Calculated properties

Within harmonic transition-state theory on optB88-vdW//rev-vdW-DF2, the reaction RhCp(CO)2* → Rh(cyclo[CCHCHCHCH])(CO)2* + H* on Al/Rh-terminated RhAl(110) (remark: the same calculation in rev-vdW-DF2 missed its lab check on barriers; an adsorbate's ring lies on the surface, and has nearly left its metal) is found to have a log10 of the reverse reaction rate per site in s⁻¹ at unit coverages and 300 °C of 4.6. Within harmonic transition-state theory on rev-vdW-DF2, the reaction Si2H6* → SiH3SiH2* + H* on Si-terminated NbSi2(10-12) precovered with 3.9 N(CH3)2 per nm² (slab area 1.53 × 10⁻¹⁴ cm² per cell) (remark: this method missed its lab check on clean surfaces' barriers; the surface itself rearranges; the layer rearranges into a higher form than its reference, and a lower one may exist; an adsorbed state may be short-lived) is found to have a log10 of the reverse reaction rate per site in s⁻¹ at unit coverages and 300 °C of 5.0. Within harmonic transition-state theory on rev-vdW-DF2, the reaction NiCp(NO)* + O* → Ni(NO)* + cyclo[CH(O)CHCHCHCH]* on Ni(111) (remark: this method missed its lab check on barriers; a ligand is bound by another atom than usual; the barrier may be too low, as DFT didn't follow the whole path; only an estimate, as no saddle converged) is found to have a log10 of the reverse reaction rate per site in s⁻¹ at unit coverages and 300 °C of 4.3. the reaction Si3H8* → SiH3SiH2* + SiH3* on Ni/Si-terminated NiSi(111) precovered with 0.6 iPr-dad per nm² (1.54 nm² cell, iPr-dad: 1,4-diisopropyl-1,4-diazabutadiene) was studied in harmonic transition-state theory on rev-vdW-DF2 (remark: this method missed its lab check on clean surfaces' barriers; a lower path, on which other bonds change too, may exist), where its log10 of the reverse reaction rate per site in s⁻¹ at unit coverages and 300 °C equals -5.2 and its log10 of the unblocked reaction probability per gas-surface encounter at 300 °C (no blocking by the layer) equals -3.8. the reaction Pt(CH2)(CH3)(cod)* → Pt(CH3)(cod)* + CH2* on Pt(111) (cod: 1,5-cyclooctadiene) was studied in harmonic transition-state theory on optB88-vdW//rev-vdW-DF2 (remark: the same calculation in rev-vdW-DF2 missed its lab check on barriers), where its log10 of the reverse reaction rate per site in s⁻¹ at unit coverages and 300 °C equals 6.2. the surface reaction Ir(cyclo[CCHCHCHCH])(cod)(ads) → Ir(cod)(ads) + cyclo[CCHCHCHCH](ads) on Ir(100) (cod: 1,5-cyclooctadiene) was studied in harmonic transition-state theory on rev-vdW-DF2 (remark: this method missed its lab check on barriers; only an estimate, as no saddle converged), where its log10 of the reverse reaction rate per site in s⁻¹ at unit coverages and 300 °C equals 11.8. Within harmonic transition-state theory on RPBE//rev-vdW-DF2, the reaction SiH2I2* → SiHI2* + H* on Si-terminated C54-TiSi2(111) precovered with 8.8 Si per nm² (1.36 nm² cell) is found to have a log10 of the reverse reaction rate per site in s⁻¹ at unit coverages and 300 °C of -0.1 and a reactive sticking coefficient at 300 °C (log10) of -15.0. Within harmonic transition-state theory on r²SCAN+rVV10//rev-vdW-DF2, the reaction Mo(NH)I2* → Mo(HI)NI* on Mo/N-terminated β-Mo2N(001) (remark: the same calculation in rev-vdW-DF2 missed its lab check on barriers; the path's real top is probably higher; only an estimate, as no saddle converged) is found to have a common logarithm of the rate constant of the back reaction in s⁻¹ at 300 °C of 12.8. the elementary step HCHO* → HCO* + H* on the Ru(0001) surface precovered by 1.9 chd nm⁻² (1.59 nm² cell, chd: 1,3-cyclohexadiene) was studied in harmonic transition-state theory on RPBE//rev-vdW-DF2 (remark: an adsorbed state may be short-lived), where its log10 of the reverse reaction rate per site in s⁻¹ at unit coverages and 300 °C equals 7.3. Within harmonic transition-state theory on r²SCAN+rVV10//rev-vdW-DF2, the reaction SiH3CH3* → SiH2CH3* + H* on Ru/Si-terminated CsCl-type RuSi(110) precovered with 14.4 Si per nm² (0.97 nm² cell) (remark: the same calculation in rev-vdW-DF2 missed its lab check on clean surfaces' barriers; the surface itself rearranges) is found to have a log10 of the reverse reaction rate per site in s⁻¹ at unit coverages and 300 °C of 3.4. Within harmonic transition-state theory on RPBE//rev-vdW-DF2, Al(CH3)2ClF(ads) → Al(CH3)ClF(ads) + CH3(ads) on mixed-terminated (Al/Ru) RuAl(110) (remark: the barrier may be too low, as DFT didn't follow the whole path) is found to have a log10 of the reverse reaction rate per site in s⁻¹ at unit coverages and 300 °C of 5.4. Within harmonic transition-state theory on r²SCAN+rVV10//rev-vdW-DF2, the reaction MoCl4* + SiI3* → MoCl3* + SiClI3* on Si-terminated Mo5Si3(110) (remark: the same calculation in rev-vdW-DF2 missed its lab check on barriers; close to its periodic image, so may depend on the cell's size; the barrier may be far too high, as the path may not begin at the reactant's lowest pose; the path may not begin at the reactant's pose; only an estimate, as no saddle converged; further bonds break past the saddle) is found to have a log10 of the reverse reaction rate per site in s⁻¹ at unit coverages and 300 °C of -16.7. the loss of one H atom from adsorbed CH3CH2I to the Mo(110) surface, leaving CH3CHI* and H*, at a fluorine precoverage of 10.7 atoms per nm² (slab area 1.12 × 10⁻¹⁴ cm² per cell) was studied in harmonic transition-state theory on r²SCAN+rVV10//rev-vdW-DF2 (remark: the same calculation in rev-vdW-DF2 missed its lab check on clean surfaces' barriers; the layer rearranges into a higher form than its reference, and a lower one may exist; an adsorbed state may be short-lived; the layer has a lower arrangement that the search missed), where its log10 of the reverse reaction rate per site in s⁻¹ at unit coverages and 300 °C equals 2.6. the reaction Si2H6* → SiH3SiH2* + H* on Si-terminated Mo3Si(110) precovered with 8.9 Cl per nm² (1.35 nm² cell) was studied in harmonic transition-state theory on RPBE//rev-vdW-DF2 (remark: the layer rearranges into a higher form than its reference, and a lower one may exist; no saddle, and the path may rise further), where its log10 of the reverse reaction rate per site in s⁻¹ at unit coverages and 300 °C equals 7.4 and its log10 of the unblocked reaction probability per gas-surface encounter at 300 °C (no blocking by the layer) equals -24.5. the reaction Ni(EtCp)* + H* → Ni* + EtCpH* on Al-terminated Ni2Al3(10-11) (EtCpH: 1-ethylcyclopentadiene) was studied in harmonic transition-state theory on rev-vdW-DF2 (remark: this method missed its lab check on barriers; the surface itself rearranges; the saddle is only one stage's, and another may be higher; a lower minimum than the products' lies just after the saddle; DFT didn't follow the whole path), where its log10 of the reverse reaction rate per site in s⁻¹ at unit coverages and 300 °C equals -1.5. the reaction Co(CH3CH(CH3)NCHCNCH(CH3)CH3)* → Co* + CH3CH(CH3)NCHCNCH(CH3)CH3* on Co/Si-terminated CoSi(100) precovered with 12.8 Si per nm² (slab area 1.56 × 10⁻¹⁴ cm² per cell) was studied in harmonic transition-state theory on rev-vdW-DF2 (remark: this method missed its lab check on clean surfaces' barriers; the surface itself rearranges; the layer rearranges into a higher form than its reference, and a lower one may exist; the path may rise further; only an estimate, as no saddle converged), where its log10 of the reverse reaction rate per site in s⁻¹ at unit coverages and 300 °C equals 1.5. Within harmonic transition-state theory on rev-vdW-DF2, the decomposition of CHCCHCC* to CHCC* + CHC* on the (110) face of IrAl terminated by both aluminum and iridium and carrying 15.6 Al adatoms per square nanometer (slab area 1.02 × 10⁻¹⁴ cm² per cell) (remark: this method missed its lab check on clean surfaces' barriers; the surface itself rearranges; the barrier may be too high, as the path starts above the reactants' lowest state; the products may have a lower form, or attract) is found to have a log10 of the reverse reaction rate per site in s⁻¹ at unit coverages and 300 °C of 7.4. Within harmonic transition-state theory on rev-vdW-DF2, the reaction Hf(N(CH3)2)3(Cp)* → Hf(cyclo[CCHCHCHCH])(N(CH3)2)3* + H* on Hf/N-terminated HfN(100) (remark: this method missed its lab check on barriers; an adsorbate's ring lies on the surface, and has nearly left its metal) is found to have a log10 of the reverse reaction rate per site in s⁻¹ at unit coverages and 300 °C of -6.7. Ta(NH3)F5_ads → Ta(NH2)(HF)F4_ads on TaN(10-11) (ε phase, N surface termination) was studied in harmonic transition-state theory on rev-vdW-DF2 (remark: this method missed its lab check on barriers; the barrier may be far too high, as the path may not begin at the reactant's lowest pose; only an estimate, as no saddle converged), where its common logarithm of the rate constant of the back reaction in s⁻¹ at 300 °C equals 0.0. Co(CH2CHCH2)(CO)3(ads) → Co(CH2CHCH2)(CO)2(ads) + CO(ads) on mixed-terminated (Co/Si) CoSi2(110) was studied in harmonic transition-state theory on r²SCAN+rVV10//rev-vdW-DF2 (remark: the same calculation in rev-vdW-DF2 missed its lab check on barriers; DFT didn't follow the whole path), where its log10 of the reverse reaction rate per site in s⁻¹ at unit coverages and 300 °C equals -13.6 and its reactive sticking coefficient at 300 °C (log10) equals -1.2. Within harmonic transition-state theory on RPBE//rev-vdW-DF2, SiH2Cl2* scission to SiH2Cl* + Cl* over Ni-terminated δ-phase Ni2Si (100) (lattice axes b < a < c) carrying 2.9 preadsorbed PF3 per nm² (slab area 1.05 × 10⁻¹⁴ cm² per cell) (remark: the layer rearranges into a higher form than its reference, and a lower one may exist; the barrier may be too low, as DFT didn't follow the whole path) is found to have a log10 of the reverse reaction rate per site in s⁻¹ at unit coverages and 300 °C of 3.6 and a log10 of the unblocked reaction probability per gas-surface encounter at 300 °C (no blocking by the layer) of -7.3. Within harmonic transition-state theory on optB88-vdW//rev-vdW-DF2, the reaction SiH2I2* → SiHI2* + H* on Si-terminated IrSi(011) (axes b < a < c) precovered with 2.5 CH2CHCH2 per nm² (1.57 nm² cell) (remark: the same calculation in rev-vdW-DF2 missed its lab check on clean surfaces' barriers; the layer rearranges into a higher form than its reference, and a lower one may exist) is found to have a log10 of the reverse reaction rate per site in s⁻¹ at unit coverages and 300 °C of -4.2. Within harmonic transition-state theory on rev-vdW-DF2, AlH(CH3)2* → Al(CH3)2* + H* on Cl-precovered Al/Sc-terminated Al3Sc(111) (8.6 Cl/nm²) (slab area 1.16 × 10⁻¹⁴ cm² per cell) (remark: this method missed its lab check on clean surfaces' barriers; the layer rearranges into a higher form than its reference, and a lower one may exist; the saddle has no imaginary mode on a rigid slab) is found to have a log10 of the reverse reaction rate per site in s⁻¹ at unit coverages and 300 °C of 9.4. Within harmonic transition-state theory on rev-vdW-DF2, the reaction AlH2(acac)* → AlH(acac)* + H* on Al-terminated NiAl(100) (acac: acetylacetonate) (remark: this method missed its lab check on barriers) is found to have a log10 of the reverse reaction rate per site in s⁻¹ at unit coverages and 300 °C of 10.5 and a reactive sticking coefficient at 300 °C (log10) of 0.0. Within harmonic transition-state theory on r²SCAN+rVV10//rev-vdW-DF2, the dissociation of adsorbed O3 into adsorbed O2 and O on the Rh(211) surface precovered with 1.7 MeCp ligands per nm² (slab area 1.78 × 10⁻¹⁴ cm² per cell) (remark: the same calculation in rev-vdW-DF2 missed its lab check on clean surfaces' barriers; the layer rearranges into a lower form than its reference; it may split as it lands; the layer has a lower arrangement that the search missed; no saddle was found on the path; the slab's lower magnetic state isn't used) is found to have a log10 of the reverse reaction rate per site in s⁻¹ at unit coverages and 300 °C of -11.5. Within harmonic transition-state theory on RPBE//rev-vdW-DF2, the reaction Al(iPr-amd)(C2H5)2* → Al(C2H5)2* + iPr-amd* on Al/Cu-terminated η2-CuAl(001) (axes b < c < a) (iPr-amd: N,N'-diisopropylacetamidinate) is found to have a log10 of the reverse reaction rate per site in s⁻¹ at unit coverages and 300 °C of 0.0 and a reactive sticking coefficient at 300 °C (log10) of -21.1. Within harmonic transition-state theory on RPBE//rev-vdW-DF2, Si2H6* → 2 SiH3* on Si-terminated tetragonal WSi2(112) with 12.9 O/nm² preadsorbed (slab area 1.24 × 10⁻¹⁴ cm² per cell) (remark: the surface itself rearranges; may include a further rebuilding of the surface; only an estimate, as no saddle converged) is found to have a log10 of the reverse reaction rate per site in s⁻¹ at unit coverages and 300 °C of -7.5 and a log10 of the unblocked reaction probability per gas-surface encounter at 300 °C (no blocking by the layer) of -31.4. the reaction NH* → H* + N* on Al/Cu-terminated θ-CuAl2(101) was studied in harmonic transition-state theory on rev-vdW-DF2 (remark: this method missed its lab check on barriers; the surface itself rearranges), where its log10 of the reverse reaction rate per site in s⁻¹ at unit coverages and 300 °C equals 2.2. the dissociation of adsorbed SiClI2 into adsorbed SiClI and I on Mo/Si-terminated tetragonal MoSi2(110) was studied in harmonic transition-state theory on RPBE//rev-vdW-DF2 (remark: further bonds break past the saddle), where its log10 of the reverse reaction rate per site in s⁻¹ at unit coverages and 300 °C equals 11.5. Ta–F bond cleavage in TaF* on Al-terminated Al3Ta(110) precovered to 9.3 C per nm² (slab area 1.4 × 10⁻¹⁴ cm² per cell) was studied in harmonic transition-state theory on rev-vdW-DF2 (remark: this method missed its lab check on clean surfaces' barriers; the surface itself rearranges; the layer rearranges into a lower form than its reference; the layer has a lower arrangement that the search missed; the barrier may be too high, as the path starts above the reactants' lowest state; the saddle has no imaginary mode on a rigid slab; counts from the reactant's rearranged layer; the top may be too high, as its layer is in a higher form than the reactant's; the search may have missed a lower arrangement of the layer; may include a further rebuilding of the surface; the barrier may be too low, as DFT didn't follow the whole path), where its log10 of the reverse reaction rate per site in s⁻¹ at unit coverages and 300 °C equals -8.6. the reaction Si2H6* → SiH3SiH2* + H* on Si-terminated TaSi2(10-12) precovered with 7.9 CH3 per nm² (slab area 1.53 × 10⁻¹⁴ cm² per cell) was studied in harmonic transition-state theory on RPBE//rev-vdW-DF2 (remark: the surface itself rearranges; the layer rearranges into a higher form than its reference, and a lower one may exist; an adsorbed state may be short-lived; the layer has a lower arrangement that the search missed; the barrier may be too low, as DFT didn't follow the whole path), where its log10 of the reverse reaction rate per site in s⁻¹ at unit coverages and 300 °C equals 2.4.